DFT results

Calculations on Hf0.5Zr0.5O2:(Ge,Ce) in the polar Pca2₁ phase, on 3.12% and 3.12% of cation sites respectively (σ = 0, Hf15Zr15GeCeO64 SQS (one configuration), monodomain, direction 1 = longest axis, direction 3 = +P defined from the fluorite structure) with r2SCAN+rVV10 yield a frozen-ion piezoelectric constant e33 of 0.62 C/m2, an internal-relaxation part of the piezoelectric stress coefficient e33 of -2.24 C/m2 and a clamped-ion C33 of 437 GPa.
Calculations on an Al atom (bonded to 3 C, and to O of the surface) of intact adsorbed AlEt3 on hydroxylated monoclinic ZrO2(-111), with 4.5 bridging OH per nm² (coverage 0.75 per nm²) with PBEsol ΔSCF on r2SCAN+rVV10 geometries (remark: not checked against measurements; a bond of the surface opens) yield an Al 2p3/2 core-level shift (CLS) referenced to Al with 3 bonded C neighbors in the isolated AlEt3 molecule of -2.29 eV.
With r2SCAN+rVV10, we obtain for a surface O atom (bonded to 3 La, and to Si of the adsorbate; 0.5 Å above the adsorbate-free surface's top heavy atom) beside reacted SiHMe3 (split into C3H9Si (on O) and H (on La)) on clean hexagonal La2O3(0001) (0.83 nm⁻² coverage) (remark: other products may be lower) an O-La bond length (min) of 2.43 Å, a d_max(O–La) of 2.61 Å and an O–Si bond length to the adsorbate of 1.65 Å.
Calculations on In_Al near the a-Al2O3/a-InGa3Zn2O8 interface (site in the amorphous InGa3Zn2O8 film, 0.1 Å off interface 1, CN = 5 (O)) with DFT-HSE06 (remark: one site in one model; shallow levels aren't counted) yield a stable defect charge from VBM to CBM of amorphous InGa3Zn2O8 of 0.00 e.
Calculations on the surface reaction Ta(CH3)3Cl2* → Ta(CH3)3Cl* + Cl* over Al-terminated Al3Ta(110) with a preadsorbed Cl density of 7.2 per nm² (lateral cell area: 1.4 nm²) with harmonic transition-state theory on rev-vdW-DF2 (remark: this method missed its lab check on clean surfaces' barriers; the surface itself rearranges; the layer rearranges into a lower form than its reference; the layer has a lower arrangement that the search missed; the barrier may be far too high, as the path may not begin at the reactant's lowest pose; counts from the reactant's rearranged layer; may include a further rebuilding of the surface; only an estimate, as no saddle converged; may be too fast, as any rise to the separated fragments isn't counted) yield a decadic logarithm of the forward rate coefficient in s⁻¹ at 200 °C of -4.2, a decadic logarithm of the forward rate coefficient in s⁻¹ at 300 °C of -1.0 and a decadic logarithm of the forward rate coefficient in s⁻¹ at 400 °C of 1.2.
Calculations on perovskite-type CaTiO3 co-doped on the Ti sublattice with 1 In and 1 Ta per 8 formula units (most stable configuration found, fully relaxed, P1 symmetry, pseudocubic a ≤ b ≤ c) with DFT (LDA) (remark: the same calculation in r2SCAN+rVV10 missed its lab check; the cell is polar, so this may be a frozen ferroelectric's response) yield a soft phonon frequency for polarization along a of 87 cm-1, a soft phonon frequency for polarization along b of 63 cm-1, a soft TO mode frequency for E ∥ c of 110 cm-1, an a-axis soft-mode contribution normalized to the a-axis ionic dielectric constant of 0.25, a soft-mode fraction of the ionic dielectric constant along b of 0.21 and a soft-mode fraction of the ionic dielectric constant along c of 0.15.
With DFT-PBEsol, we obtain for Ni at the coincidence interface of Ir(111) with N-terminated TiN(111) (one solute atom per 1.02 nm², matched at 16:13 surface cells, rotated by 13.9°, TiN strained by 0.8% and 0.8%) (remark: not checked against measurements; an idealized interface, with no sites tried inside the TiN) an E_seg at the most favorable segregation site, relative to a substitutional site in bulk Ir (negative if bound) of -1.02 eV.
With r2SCAN-D4//ωB97X-D3(BJ), we obtain for the gas-phase dissociative ionization e⁻ + CoCp(C2Me2)(CO) → Co(C2Me2)(CO)⁺ + Cp + 2 e⁻ (C2Me2: 2-butyne) (remark: not checked against measurements) an Eth (thermochemical, 0 K) of 9.72 eV.
With transition-state theory on RPBE with r2SCAN+rVV10's prefactor, we obtain for a single In adatom at a close-packed step of Ag(100) (remark: the same calculation in r2SCAN+rVV10 missed its lab check on barriers; the prefactor is assumed, and may be tenfold off) a step-edge exchange rate per path for adatom descent at 25 °C of 2.7e+07 s⁻¹, a step-edge exchange rate per path for adatom descent at 100 °C of 2.6e+08 s⁻¹, a step-edge exchange rate per path for adatom descent at 250 °C of 3.5e+09 s⁻¹ and a step-edge exchange rate per path for adatom descent at 400 °C of 1.5e+10 s⁻¹.
With DFT-r2SCAN, we obtain for a complex of an interstitial H atom and a substitutional Ti impurity at the Hf site in HfO2 (space group Pca21) (energetically preferred configuration in each charge state) (remark: the supercell may bias an open shell's anisotropy; not checked against measurements) an algebraically smallest eigenvalue of Pij, the elastic dipole tensor, in the -2 charge state with EF at the valence-band edge (positive if the crystal expands) of -2.3 eV, an intermediate principal value of the elastic dipole tensor (positive = expansive) for charge state -2, Fermi level at the VBM of 6.6 eV and a most positive principal value of the elastic dipole tensor for charge state -2, Fermi level pinned at the VBM (positive for an expansive defect) of 10.1 eV.
Calculations on interstitial Fe in wurtzite BeO (space group P63mc) (with the pure elements as reservoirs) with DFT-HSE06 (remark: a lower state may be missing; a hybrid suits this metal reservoir poorly; not checked against measurements) yield a midgap formation energy of 8.38 eV, an energetically most favorable charge state, Fermi level halfway between VBM and CBM of 1 e, a formation energy E_f of the defect with charge +1 for a Fermi level at the top of the valence band of 3.60 eV and a formation energy E_f of the defect with charge -4 for a Fermi level at the top of the valence band of 44.33 eV.
With DFT-r2SCAN, we obtain for an interstitial Fe atom in Al7BN8 (space group Cm) (ordered alloy) a r_min(Fe–N), charge state q = +3 of 1.88 Å, a r_min(Fe–N), charge state q = +2 of 1.84 Å, a r_min(Fe–N), charge state q = +1 of 1.85 Å, a r_min(Fe–B), charge state q = 0 of 1.68 Å and a r_min(Fe–B), charge state q = -2 of 1.72 Å.
Calculations on the band of the rock of AsH2 bonded to Si (one mode per cell) at the reacting site after the step AsH3(g) → AsH2* + H* (at the two atoms of one dimer (bare Si and bare Si)) on bare Si0.75Ge0.25(001)-2×1 (A_cell = 2.4 nm²) with DFT-PBEsol (remark: not checked against measurements; the product may have lower forms) yield an IR intensity per cell with the field normal to the surface of 2.0 km/mol.
With DFT-r2SCAN, we obtain for Ag migration along a Σ3 [1-10](111) symmetric tilt boundary of bcc-Mo (remark: this method missed its lab check) an Ag_Mo–V_Mo pair migration barrier along [1-10] of 1.42 eV, an Ag_Mo–V_Mo pair migration barrier along [11-2] of 1.42 eV, an Em^[1-10] (Ag interstitial/interstitialcy) of 1.31 eV and an Em^[11-2] (Ag interstitial/interstitialcy) of 1.31 eV.
Calculations on Mg transport along the Σ11 (113)/[1-10] symmetric tilt grain boundary in face-centred cubic Al with DFT-PBEsol (remark: the same calculation in r2SCAN missed its lab check) yield an Ea along [1-10], with any defect formation energy included of 1.01 eV, an Ea along [33-2], with any defect formation energy included of 1.41 eV, a change in diffusion activation energy from bulk to boundary (direction of lowest activation energy) of -0.32 eV and an activation energy in the easiest direction minus the bulk value, plus the segregation energy of -0.45 eV.
With DFT-HSE06, we obtain for Al on Hf's site next to W on Hf's site in HfZrO4 (space group Pc) (an ordered alloy, in its lowest form at each charge) (remark: the supercell may bias an open shell's anisotropy; it may have changed its form; not checked against measurements) a change in defect formation energy at +2% biaxial strain in the (001) plane for charge state 0 of -31 meV.
Calculations on the reactant complex of the gas-phase protolysis Mo(N(CH3)2)4 + CH3CH(CH3)OH → Mo(CH3CH(CH3)O)(N(CH3)2)3 + HN(CH3)2 (spin singlet) with r2SCAN-D4//ωB97X-D3(BJ) (remark: not checked against measurements) yield an enthalpy relative to the separated reactants at 298 K of -27.7 kJ mol⁻¹.
With RPBE, we obtain for W on the Ni site at the (101) twin boundary in MnP-type NiSi (solute coverage of one atom per 1.01 nm²) (remark: not checked against measurements) a ΔE_seg for the lowest-energy segregation site, bulk NiSi substitutional reference (negative = attractive) of -0.15 eV.
With PBEsol on rescaled r2SCAN geometries, we obtain for a substrate-free layer, 0.97 nm thick, parallel to the (010) plane of HfSi2 (space group Cmcm) (atomic layers: 6, termination: Si on Hf (both surfaces), as-cut outer layer spacing: 2.10 Å) (remark: not checked against measurements) a formation energy per atom relative to the bulk compound at 0 K (chemical potential of excess atoms taken from silicon in the diamond structure) of 0.380 eV per atom and a surface energy per nominal area at 0 K (excess atoms referenced to diamond-cubic Si) of 1.85 J m⁻².
With HSE06 on r2SCAN+rVV10 geometries, we obtain for polar orthorhombic (Pca21) HfO2 with La on 3.12% of the cation sites and H on 1.56% of the anion sites (stress-free, one quasi-random Hf31LaO63H cell, uniform polarization reversal with oxygen crossing the cation planes, through Pbcm) (remark: not checked against measurements) a ferroelectric switching energy barrier of 193.9 meV per formula unit.
Calculations on an antiparallel bilayer of Bi2Te3 sliding from AbCaB CbAcB to AbCaB AcBaC stacking (bottom-up stacking notation, uppercase anions) with optB86b-vdW (remark: not checked against measurements) yield an in-plane lattice parameter a constrained to the monolayer value of 4.367 Å, a change in the potential step ΔV = V(vacuum above) − V(vacuum below) of -118.7 mV, a switchable vertical polarization in 2D (half the absolute difference in areal dipole density between the two states) of 0.525 pC/m, a 2D elastic stiffness constant C11 of the monolayer of 56.1 N/m and a 2D elastic stiffness constant C12 of the monolayer of 15.2 N/m.
Calculations on the reaction Ge-Se + H2O → Ge-OH + H-Se of one molecule with one Ge-Se bond in non-crystalline GeSe2 (representative scissile bond of 2.4 Å, attacked Ge center 4-fold coordinated by Se, departing Se 2-fold by Ge with a bond angle of 101°) with r2SCAN+rVV10 (remark: a learned potential made the glass) yield a theoretical E_LUMO − E_HOMO at Γ for the starting cell without the molecule of 1.04 eV, a theoretical Γ-point electronic gap of the cell in the initial state (molecule in place, not yet reacted) of 1.07 eV and a theoretical cell bandgap at the Γ point after the reaction of 0.96 eV.
With DFT-HSE06, we obtain for interstitial O near the interfaces of ZrO2 on an interfacial SiO2 layer on Si(001) (2.4 Å into the amorphous SiO2 from interface 3, the second interface of SiO2 with ZrO2, bonded to 2 Si at charge 0, bonded to 2 Si at charge -2) (remark: one site in one model; the defect moves or rebonds away from this site; this method missed its lab check) an isotropic part of the 17O hyperfine tensor at the atom with the largest spin, charge state -1 of -74.3 MHz.
With r2SCAN+rVV10, we obtain for an O dangling bond (backed by two Hf) near the interface of amorphous HfO2 on monolayer MoS2 (1.5 Å into the amorphous HfO2 from interface 2) (remark: one site in one model; a metastable level in HSE06; the same calculation in HSE06 missed its lab check) a thermodynamic charge transition level ε(0/-1) relative to the valence band maximum of monolayer MoS2 of 0.21 eV.
With HSE06-D3(BJ)//r2SCAN+rVV10, we obtain for the reaction O-Zr(NEtMe)3* + H2 → O-ZrH(NEtMe)2* + HNEtMe (co-reactant's ligand exchange; following O-H* + Zr(NEtMe)4 → O-Zr(NEtMe)3* + HNEtMe; the grafted Zr is bonded to one O and one OH of the surface) on α-cristobalite SiO2(101) with a single-silanol density of 4.9 nm⁻² (lateral cell size 1.63 nm²) (remark: not checked against measurements) a reactant Ead (negative for exothermic adsorption) of -0.11 eV, a reaction energy with reactants and products at infinite separation of 1.19 eV, an E(separated products) − E(separated reactants) at the best site found of 0.82 eV, an energy change on going from infinitely separated reactants to surface-bound products, before any desorb of 0.23 eV and a volatile by-product desorption energy of 0.96 eV.
With r2SCAN+rVV10, we obtain for the band of the C-H stretch of CH3 bonded to O (the 3rd highest in wavenumber of 3 such; one mode per cell) at the reacting site before the step OMe* + H* → MeOH (earlier: MeOH dissociates at a bond to H) on bare Ir(111) (1.0 nm² cell) a d_avg of the bonds involved in the stretching mode of 1.111 Å and a bond-parallel Cartesian force constant k∥ between the two bonded atoms of 24.0 eV/Å².
With optB86b-vdW on r2SCAN geometries, we obtain for dissolved Mg in RhAl (space group Pm-3m) (rich limits set by the pure elements or spontaneous vacancies, ignoring other compounds) (remark: the same calculation in r2SCAN missed its lab check) an activation energy for Al-vacancy-mediated diffusion at equilibrium under Rh-rich conditions, referenced to the most stable site of 2.11 eV and an activation energy for Al-vacancy-mediated diffusion at equilibrium under Al-rich conditions, referenced to the most stable site of 3.84 eV.
Calculations on the gas-phase reaction SiF2(NH2)2 + NH3 → SiF(NH2)3 + HF with PBE0-D3(BJ)//ωB97X-D3(BJ) (remark: the same calculation in ωB97M-V missed its lab check on activation energies; the saddle lies below the separated products) yield an activation enthalpy at 298 K relative to the separated reactants on the singlet surface of 68.9 kJ mol⁻¹.
Calculations on a Ga atom (bonded to 4 O; 2.81 Å from the defect) at an O vacancy (charge 0; the missing O was bonded to 2 Ga and 1 Zn; nearest metals Ga at 1.4 Å, Ga at 1.6 Å, Zn at 2.3 Å, Ga at 2.8 Å and Ga at 3.2 Å) in amorphous Ga-Zn oxide (Ga:Zn = 5:1) with DFT-r2SCAN (remark: not checked against measurements; a learned potential made the glass; with the core hole its sign may differ) yield an initial-state Ga 1s core-level shift (CLS) from the mean Ga binding energy in the defect-free film of -0.02 eV and an initial-state ΔBE(Ga 1s) vs. the same atom without the defect of 0.11 eV.
Calculations on a 5-atom Zn cluster on TiN(111) terminated by a complete F layer at the positions of the next N layer (before reaction with the surface) with r2SCAN+rVV10 (remark: this method missed its lab check; a larger cell may hold a lower, longer shape; an idealized termination) yield a heaped or upright minus flat-lying energy difference of -0.48 eV.
With ωB97M-V//ωB97X-D3(BJ), we obtain for the gas-phase ligand-exchange reaction MoO2I2 + BCl3 → MoO2ClI + BCl2I (remark: not checked against measurements; a lower saddle may exist) a H(TS) − ΣH(isolated starting reactants) at 298 K for step 2 of 2 on the singlet path of 59.8 kJ mol⁻¹.
With LDA on r2SCAN+rVV10 geometries, we obtain for a shorted capacitor of polar (Pca21) Hf0.5Zr0.5O2 (001) between Mo(110) electrodes (8 cation planes thick, ordered alloy, bcc Mo strained to fit the film, abrupt single-domain model, polarization counted from cubic fluorite, with Al in place of all the outermost cations and 1/2 O removed for each outermost cation at its top interface, at the bottom electrode) (remark: the same calculation in r2SCAN+rVV10 missed its lab check; includes any change in the interface's bonding) a change in electron Schottky barrier height on polarization reversal (P away from minus toward the electrode) of -0.02 eV.